DFT results

* Co2 Ga2 Sr1 (space group #139), neutral point defect V_Co, 25-atom cell, from the pure elements: PET-OMat-S (machine-learned potential) formation energy E_f 0.33 eV
* Au1 Pd6 Sn12 (space group #148), neutral point defect Au_i, 38-atom cell, from the pure elements: TM (remark: doubtful: it includes the strain energy of another functional's geometry) formation energy E_f -1.88 eV
* BaCuSn (space group P-6m2), neutral Cu-on-Sn antisite, 24-atom cell, from the pure elements: PET-OMat-S (machine-learned potential) formation energy E_f 1.49 eV
* Rh3 Zn1 (space group #139), neutral point defect Zn_Rh (site 1 of 2), 32-atom cell, Zn-rich: r2SCAN meta-GGA formation energy E_f -0.20 eV
* Al4 Ba1 Se7 (space group #7), neutral point defect V_Al (site 1 of 4), 24-atom cell, from the pure elements: vdW-DF2 (remark: doubtful: it includes the strain energy of another functional's geometry) formation energy E_f 3.79 eV
* Cs1 F1 H2 Na2 (space group #71), neutral point defect V_Na, 30-atom cell, from the pure elements: WC (remark: doubtful: it includes the strain energy of another functional's geometry) formation energy E_f 2.81 eV
* CdHgSe2 (space group I-42d), neutral Cd vacancy, 32-atom cell, from the pure elements: HSE06 hybrid DFT (remark: doubtful: it includes the strain energy of another functional's geometry) formation energy E_f 4.04 eV
* Al1 As4 Ga6 Sb3 (space group #1), neutral point defect Ga_As (site 3 of 4), 28-atom cell, from the pure elements: DFT-LDA (remark: doubtful: it includes the strain energy of another functional's geometry) formation energy E_f 1.51 eV